Simulation summary

the CF2C(O)CHC(CF2)O/Cu(111) adsorption system was studied in rev-vdW-DF2, where its net Bader charge of the adsorbate equals -1.31 e, its change in work function due to adsorption of one adsorbate per 1.41 nm² equals 0.47 eV and its top harmonic vibrational frequency of the adsorbed species equals 3096 cm^-1.
HCl adsorbed on the clean α-Al2O3(1-102) surface (molecular adsorbate, areal density 0.82 nm⁻²) was studied in r2SCAN+rVV10 (remark: at best metastable, as a reacted form is lower in r2SCAN+rVV10), where its net Bader charge of the adsorbate equals 0.00 e and its vacuum level shift ΔE_vac due to adsorption equals -0.42 eV.
CO on Si(100)-(2×1) bearing an OH–H pair on every dimer in the same-side (non-alternating) arrangement along the row (molecular adsorbate, areal density 0.85 nm⁻²) was studied in r2SCAN+rVV10 (remark: at best metastable, as a reacted form is lower in r2SCAN+rVV10), where its net Bader charge of the adsorbate equals 0.01 e and its vacuum level shift ΔE_vac due to adsorption equals 0.00 eV.
CCCCC on Al/Co-terminated CoAl(110) was studied in rev-vdW-DF2, where its net Bader charge of the adsorbate equals -2.44 e, its change in work function due to adsorption of one adsorbate per 0.91 nm² equals 0.11 eV and its top harmonic vibrational frequency of the adsorbed species equals 1623 cm^-1.
Within rev-vdW-DF2, NbHCp adsorbed on Si-terminated NbSi2(10-12) is found to have a net Bader charge of the adsorbate of 0.41 e, a change in work function due to adsorption of one adsorbate per 1.53 nm² of -0.70 eV and a top harmonic vibrational frequency of the adsorbed species of 3161 cm^-1.
CH3OH on Ru(10-15) precovered with 1.8 ethylbenzene molecules per nm² (1.69 nm² cell, PhEt: ethylbenzene) was studied in rev-vdW-DF2, where its net Bader charge of the adsorbate equals -0.03 e, its adsorption-induced work function change equals -0.20 eV and its top harmonic vibrational frequency of the adsorbed species equals 3266 cm^-1.
Within rev-vdW-DF2, CH2C/NiSi2(111) (Si-terminated) is found to have a net Bader charge of the adsorbate of -1.83 e, a change in work function due to adsorption of one adsorbate per 1.15 nm² of -0.13 eV and a top harmonic vibrational frequency of the adsorbed species of 2992 cm^-1.
Within r2SCAN+rVV10, SiH3(NMe2) adsorbed on amorphous HfO2 with 6.7 OH per nm² (molecular adsorbate, areal density 0.84 nm⁻²) (remark: one small patch, and a learned potential made the glass) is found to have a net Bader charge of the adsorbate of 0.03 e and a vacuum level shift ΔE_vac due to adsorption of -0.24 eV.
Within rev-vdW-DF2, the CH2CC/Co(0001) adsorption system is found to have a net Bader charge of the adsorbate of -0.84 e, a change in work function due to adsorption of one adsorbate per 0.85 nm² of -0.30 eV and a top harmonic vibrational frequency of the adsorbed species of 3070 cm^-1.
Within r2SCAN+rVV10, Sn(NMe2)4 adsorbed on TiN(111), with a full layer of O in the places of the next N (coverage 1.08 per nm², intact) (remark: an idealized termination; a bond of the surface opens) is found to have a net Bader charge of the adsorbate of 0.22 e and a work function change upon adsorption of -3.33 eV.
Within r2SCAN+rVV10, BuSH adsorbed on bare Ge(100), with buckled dimers (p(2×2)) (molecular adsorbate, areal density 0.78 nm⁻²) is found to have a net Bader charge of the adsorbate of 0.13 e and a vacuum level shift ΔE_vac due to adsorption of -0.70 eV.
Hf(OiPr)4 adsorbed on amorphous SiO2 with 4.1 Si-CH3 per nm² (coverage 0.34 per nm², intact) was studied in r2SCAN+rVV10 (remark: one small patch, and a learned potential made the glass; at best metastable, as a reacted form is lower in r2SCAN+rVV10), where its net Bader charge of the adsorbate equals 0.02 e and its vacuum level shift ΔE_vac due to adsorption equals -0.01 eV.
Within rev-vdW-DF2, TiH(CH3)Cl2 adsorbed on Al-terminated Al3Ti(110) is found to have a net Bader charge of the adsorbate of -1.68 e, a change in work function due to adsorption of one adsorbate per 1.4 nm² of 0.06 eV and a top harmonic vibrational frequency of the adsorbed species of 3008 cm^-1.
Within rev-vdW-DF2, Mo(PF3) adsorbed on Si-terminated hexagonal MoSi2(10-11) is found to have a net Bader charge of the adsorbate of 0.07 e, a change in work function due to adsorption of one adsorbate per 1.07 nm² of 0.05 eV and a top harmonic vibrational frequency of the adsorbed species of 812 cm^-1.
Within r2SCAN+rVV10, SiHCl3 on fluorinated monoclinic ZrO2(-111) with 18.0 F/nm² (molecular adsorbate, areal density 0.75 nm⁻²) (remark: the surface is metastable, as it has a lower form) is found to have a net Bader charge of the adsorbate of 0.04 e and a vacuum level shift ΔE_vac due to adsorption of -0.12 eV.
MoN(CO)3 adsorbed on Mo/N-terminated β-Mo2N(001) was studied in rev-vdW-DF2, where its net Bader charge of the adsorbate equals -2.46 e, its change in work function due to adsorption of one adsorbate per 1.08 nm² equals 0.95 eV and its top harmonic vibrational frequency of the adsorbed species equals 1946 cm^-1.